Simulation summary

r²SCAN run on hexagonal ordered HfSb0.5As0.5 [P-6m2, #187] finished: bulk modulus = 111 GPa
r²SCAN run on cubic SrCaAlTaO6 [F-43m, #216] finished: formation energy = -3.34 eV/atom
LDA run on triclinic CdZn3In2Al2As4S4(10-1) [P1, #1] finished: surface energy = 0.59 J/m2
r2SCAN+rVV10 run on tetragonal Ag2Cd2Be2AlBS8 [P-4, #81] finished: bulk modulus = 83 GPa